First-principles data

Within r²SCAN+D4, tellurium dichloride (Pnn2) is found to have an electric field gradient V_zz at the Cl site of 23.55 10²¹ V/m², a field-gradient asymmetry (V_xx − V_yy)/V_zz at the Cl nucleus of 0.59, a NQR frequency ν(³⁵Cl) of 24.57 MHz and a ³⁵Cl nuclear quadrupole coupling constant of 46.52 MHz. Within DFT (r2SCAN), cyanogen chloride (Pmmn) is found to have an electric field gradient V_zz at the Cl site of 41.42 10²¹ V/m², a field-gradient asymmetry (V_xx − V_yy)/V_zz at the Cl nucleus of 0.01, a NQR frequency ν(³⁵Cl) of 40.92 MHz and a ³⁵Cl nuclear quadrupole coupling constant of 81.83 MHz. TeCl3F3 (R3) was studied in r²SCAN+D4, where its electric field gradient V_zz at the Cl site equals 33.28 10²¹ V/m², its field-gradient asymmetry (V_xx − V_yy)/V_zz at the Cl nucleus equals 0.02, its NQR frequency ν(³⁵Cl) equals 32.88 MHz and its ³⁵Cl nuclear quadrupole coupling constant equals 65.75 MHz. S4Cl (Imm2) was studied in r²SCAN+rVV10, where its electric field gradient V_zz at the Cl site equals 48.64 10²¹ V/m², its field-gradient asymmetry (V_xx − V_yy)/V_zz at the Cl nucleus equals 0.04, its NQR frequency ν(³⁵Cl) equals 48.06 MHz and its ³⁵Cl nuclear quadrupole coupling constant equals 96.09 MHz. PtN4Cl4 (I4/m) was studied in r²SCAN+D4, where its electric field gradient V_zz at the Cl site equals 34.62 10²¹ V/m², its field-gradient asymmetry (V_xx − V_yy)/V_zz at the Cl nucleus equals 0.08, its NQR frequency ν(³⁵Cl) equals 34.24 MHz and its ³⁵Cl nuclear quadrupole coupling constant equals 68.39 MHz. CeCl2F6 (P-1) was studied in r²SCAN+rVV10, where its electric field gradient V_zz at the Cl site equals 76.45 10²¹ V/m², its field-gradient asymmetry (V_xx − V_yy)/V_zz at the Cl nucleus equals 0.01, its NQR frequency ν(³⁵Cl) equals 75.51 MHz and its ³⁵Cl nuclear quadrupole coupling constant equals 151.02 MHz. gold(I,III) chloride (P-1) was studied in DFT (r2SCAN), where its electric field gradient V_zz at the Cl site equals 34.59 10²¹ V/m², its field-gradient asymmetry (V_xx − V_yy)/V_zz at the Cl nucleus equals 0.06, its NQR frequency ν(³⁵Cl) equals 34.19 MHz and its ³⁵Cl nuclear quadrupole coupling constant equals 68.33 MHz. Within r²SCAN+D4, AlPBr4Cl4 (P-43m) is found to have an electric field gradient V_zz at the Cl site of 32.97 10²¹ V/m², a field-gradient asymmetry (V_xx − V_yy)/V_zz at the Cl nucleus of 0.00, a NQR frequency ν(³⁵Cl) of 32.57 MHz and a ³⁵Cl nuclear quadrupole coupling constant of 65.13 MHz. GaI3Cl6 (R-3) was studied in DFT (r2SCAN), where its electric field gradient V_zz at the Cl site equals 18.62 10²¹ V/m², its field-gradient asymmetry (V_xx − V_yy)/V_zz at the Cl nucleus equals 0.94, its NQR frequency ν(³⁵Cl) equals 20.93 MHz and its ³⁵Cl nuclear quadrupole coupling constant equals 36.78 MHz. cesium hexachlorocerate(IV) (P-3m1) was studied in r²SCAN+rVV10, where its electric field gradient V_zz at the Cl site equals 3.51 10²¹ V/m², its field-gradient asymmetry (V_xx − V_yy)/V_zz at the Cl nucleus equals 0.38, its NQR frequency ν(³⁵Cl) equals 3.55 MHz and its ³⁵Cl nuclear quadrupole coupling constant equals 6.93 MHz. Within r²SCAN+D4, AlSeCl7 (R3m) is found to have an electric field gradient V_zz at the Cl site of 36.64 10²¹ V/m², a field-gradient asymmetry (V_xx − V_yy)/V_zz at the Cl nucleus of 0.01, a NQR frequency ν(³⁵Cl) of 36.19 MHz and a ³⁵Cl nuclear quadrupole coupling constant of 72.38 MHz. tin dichloride difluoride (Immm) was studied in DFT (r2SCAN), where its electric field gradient V_zz at the Cl site equals 28.07 10²¹ V/m², its field-gradient asymmetry (V_xx − V_yy)/V_zz at the Cl nucleus equals 0.15, its NQR frequency ν(³⁵Cl) equals 27.83 MHz and its ³⁵Cl nuclear quadrupole coupling constant equals 55.46 MHz.